DFT results

According to r2SCAN, Hf₃MoC₂Si₂ [P3m1] has a heat of formation of -0.7 eV/atom.
At the HSE06 level, GaAl3As3Sb [Cm] shows a lowest ω_opt(Γ) (< 0 if imaginary) of 61.56 1/cm.
According to HSE06, MgSc₂In [Fm-3m] (remark: doubtful: it includes the strain energy of another functional's geometry) has a heat of formation of -0.3 eV/atom.
According to r2SCAN, Li2MgGeTe4 [I-4] has a directionally averaged hole effective mass (harmonic mean) of 0.438 m_0, a modulus of rigidity (Hill average) of 10.98 GPa, an E_Hill of 28.97 GPa, a single-crystal elastic constant C11 of 36.19 GPa and a single-crystal elastic constant C12 of 18.87 GPa.